formula  symmetry  functional  result
Mn₅Rh₂  C2/m, monoclinic  r2SCAN meta-GGA  maximum atomic magnetic moment μ_max 3.79 μ_B; μ0M 0.00 T; Fermi-level spin polarization magnitude 0.00 %; magnetic energy difference ΔE = E_other − EFM (lowest-energy other order) -243 meV per magnetic atom
In₃AsS₂(110)  Immm, orthorhombic  r2SCAN meta-GGA  surface formation energy 0.2 J/m2